Calculated properties

Calculations on the reaction O-H* + hexyne → O-(hexyne·H)* (hexyne = 3-hexyne) on β-Si$_3$N$_4$(0001) with surface group densities of 6.0 nm⁻² (OH) and 6.0 nm⁻² (NH) (1.50 nm² supercell, gas pressure 10 Pa) with transition-state theory on ωB97M-V//r²SCAN+rVV10 (remark: r2SCAN+rVV10 missed its lab check on sticking probabilities; the slab has a lower form) yield an Arrhenius activation energy referenced to the adsorbed state at 250 °C of 1.98 eV, a log10 of the forward rate constant from the adsorbed state (s⁻¹) at 250 °C of -6.5, a log10 of the rate constant of the reverse reaction in s⁻¹ at 250 °C of -12.5 and a log10 of the reaction probability per impingement at T = 250 °C of -17.8.
With transition-state theory on HSE06-D3(BJ)//r²SCAN+rVV10, we obtain for the reaction C3H9Si* + H2 → C3H10Si + H* at a full inhibitor layer of (diethylamino)trimethylsilane (bound by SiMe3(NEt2) + H* → SiC3H9* + C4H11N; 0.7 per nm²) on methylated amorphous SiO$_2$ with 2.8 Si-CH$_3$/nm² and 1.4 OH/nm² (model of SiOCH) (1.45 nm² supercell, gas pressure 10 Pa) (remark: r2SCAN+rVV10 missed its lab check on layers' densities and losses; one patch of a glass that a learned potential made; the slab may have a lower form) an Arrhenius activation energy referenced to the adsorbed state at 250 °C of 2.62 eV, a log10 of the forward rate constant from the adsorbed state (s⁻¹) at 250 °C of -14.7, a log10 of the rate constant of the reverse reaction in s⁻¹ at 250 °C of -3.9, an E$_a$ for desorption of the gaseous product (Arrhenius, 250 °C) of 0.45 eV, a decadic logarithm of the rate constant for release of the gaseous product from the surface in s⁻¹ at 250 °C of 11.3 and a log10 of the reaction probability per impingement at T = 250 °C of -27.4.